According to HISS, Sn replacing Ga, plus added H, near the interface of an amorphous HfO2 layer on amorphous InGa3Zn2O8 (1.4 Å into the amorphous InGa3Zn2O8 from interface 1) (remark: one site in one model; one charge is only metastable; the glass itself may hold the carrier; the passivant doesn't stay bonded at the defect; includes a wider rearrangement of the stack; the same calculation in HSE06 missed its lab check) has a thermodynamic charge-state transition energy (+2/0) measured from the valence band top of amorphous InGa3Zn2O8 of 4.42 eV.
According to HSE06-D3//r²SCAN+rVV10, MoOCl4 adsorbed at the a-SiO2 surface with an F density of 4.1 per nm² (coverage 0.69 per nm², reacted: split into MoOCl3 (on O) and Cl (on Si), 1 Mo-Cl bond opened) (remark: not checked against measurements; one small patch, and a learned potential made the glass; the surface is metastable, as it has a lower form; other products may be lower) has an adsorption energy of the reacted state relative to the gas-phase molecule (negative if exothermic) of -1.11 eV.